Calculated properties

compound; case; method; remark; result
(0001) face of beta-Si3N4 carrying 6.0 NH2 sites and 6.0 NH sites per nm²; "band of the N-H stretch of weakly hydrogen-bonded NH bonded to two Si (the lower in wavenumber of 2 such; one mode per cell) at the reacting site before the step N-HfCl3* + NH3 → N-HfCl2(NH2)* + HCl (earlier: HfCl4 binds at N-H and loses Cl as HCl), cell area 1.5 nm²"; rev-vdW-DF2; -; average interatomic distance in the bonds that stretch 1.034 Å
amorphous SiO2 with 4.1 OH/nm²; "band of the Si-O stretch of OH bonded to Si (mixed with the bend of OH bonded to Si; motion of the slab's own bonds; the higher in wavenumber of 2 such; one mode per cell) at the reacting site before the step O-H* + O-SiH3* → (O)2SiH2* + H2 (earlier: SiH3(NiPr2) binds at O-H and loses NiPr2 as HNiPr2), cell area 1.5 nm²"; r²SCAN+rVV10; one small patch, and a learned potential made the glass; "average interatomic distance in the bonds that stretch 1.597 Å; Cartesian interatomic force constant along the bond 31.9 eV/Å²; share of the assigned vibration in the band 50 %"
clean Ir(111); band of the symmetric Ir-O stretch of OH bonded to two Ir (one mode per cell) at the reacting site after the step H2O → OH* + H* (H2O dissociates at a bond to H), cell area 1.0 nm²; r²SCAN+rVV10; the product may have lower forms; "average interatomic distance in the bonds that stretch 2.140 Å; Cartesian interatomic force constant along the bond 4.7 eV/Å²"
clean Ru(0001); band of the antisymmetric W-C stretch of C bonded to O and W (one mode per cell) at the reacting site before the step W(CO)5* → W(CO)4* + CO* (earlier: W(CO)6 dissociates at its bond to CO), cell area 1.0 nm²; rev-vdW-DF2; -; average interatomic distance in the bonds that stretch 2.042 Å
amorphous InGaZnO4 with 6.9 OH per nm²; band of the Zn-O stretch of OH bonded to two Zn (one mode per cell) at the reacting site after the step O-AlCl2* + H2O → O-AlCl(OH)* + HCl (earlier: AlCl3 monomer binds at O-H and loses Cl as HCl), 1.2 nm² cell; GGA-PBEsol; "one small patch, and a learned potential made the glass; the product may have lower forms"; average interatomic distance in the bonds that stretch 2.015 Å
HfO2(001) (monoclinic, hydroxylated, 7.6 bridging OH/nm²); band of the O-H stretch of weakly hydrogen-bonded OH bonded to two Hf (one mode per cell) at the reacting site after the step O-H* + MoO2Cl2 → O-MoO2Cl* + HCl, cell area 1.1 nm²; GGA-PBEsol; the product may have lower forms; average interatomic distance in the bonds that stretch 0.979 Å
Si(100)-(2×1) with 0.5 ML OH and 0.5 ML H (one of each on every dimer, OH all on one side of the row); "band of the N-C stretch of CH2 bonded to C and N (mixed with the C-C stretch of CH3 bonded to C; the lower in wavenumber of 2 such; one mode per cell) at the reacting site after the step O-H* + Hf(NEtMe)4 → O-Hf(NEtMe)3* + HNEtMe, cell area 1.2 nm²"; r²SCAN+rVV10; the product may have lower forms; "average interatomic distance in the bonds that stretch 1.470 Å; Cartesian interatomic force constant along the bond 17.1 eV/Å²; share of the assigned vibration in the band 27 %"
hydroxylated α-Al2O3(1-102), with 4.1 terminal OH and 4.1 bridging OH per nm²; band of the O-H stretch of weakly hydrogen-bonded OH bonded to Al (one mode per cell) at the reacting site after the step O-H* + HfCl4 → O-HfCl3* + HCl, 1.2 nm² cell; GGA-PBEsol; the product may have lower forms; average interatomic distance in the bonds that stretch 0.972 Å
bare monoclinic WO3(001); band of the symmetric Hf-Cl stretch of Cl bonded to Hf (one mode per cell) at the reacting site after the step HfCl4 → HfCl3* + Cl*, 1.1 nm² cell; GGA-PBEsol; the product may have lower forms; average interatomic distance in the bonds that stretch 2.293 Å